Task: estimate the DFT-LDA result for MgPd5Hg2 [I4/mmm].
Answer: density of states within about 0.2 eV of the Fermi level 0.198 states/eV per atom

Q: What does MS2 give for RuMoN2 [R-3m] (in the TiMoN2 lattice)?
A: The density of states within about 0.2 eV of the Fermi level is 0.969 states/eV per atom and the mean Fermi velocity is 2.815 10⁵ m/s.

Q: What does r2SCAN meta-GGA give for La2CuAu3In4 [P-4m2] (remark: doubtful)?
A: The density of states within about 0.2 eV of the Fermi level is 0.521 states/eV per atom.

Q: What does r2SCAN meta-GGA give for Ta2W2Ir [I4/mmm]?
A: The density of states within about 0.2 eV of the Fermi level is 0.701 states/eV per atom, the shear modulus (Hill average) is 76.97 GPa, the Young's modulus (Hill average) is 211.7 GPa, the elastic constant C11 is 354.4 GPa, the elastic constant C12 is 292.6 GPa and the elastic constant C13 is 206.9 GPa.